amorphous InGaZnO4 of low density (5.53 g/cm³), Zn atom (bonded to 4 O at 1.88 to 2.16 Å), defect-free, quenched sample 1
functional: DFT-r2SCAN
remark: such values missed their lab check; a learned potential made the glass; the sign means little, as η is near 1
⁶⁷Zn NMR quadrupolar coupling parameter C_Q: -25.8 MHz
electric-field-gradient (EFG) asymmetry η: 0.97

amorphous multicomponent oxide with In, Ga and Zn cations in a mole ratio of 5:1:6, Zn atom (bonded to 4 O; 3.74 Å from the defect) at an O vacancy (charge 0; the missing O was bonded to 1 In, 1 Ga and 1 Zn; nearest metals Ga at 1.5 Å, Zn at 1.7 Å, In at 2.4 Å, Zn at 3.2 Å and In at 3.7 Å)
functional: HSE06 on r2SCAN geometries
remark: such values missed their lab check; a learned potential made the glass
⁶⁷Zn NMR quadrupolar coupling parameter C_Q: 16.9 MHz